compound, space group, theory, bulk modulus K [GPa]
Pt2GeSi, "P21/m, No. 11", PET-OMAD-S (machine-learned potential), 171
In2SeS, "P-3m1, No. 164", PBE+D3(BJ), 28
Zn3CdO4, "P-43m, No. 215", PBE, 119
Al2PAs, "Cm, No. 8", PET-OMat-S (machine-learned potential), 74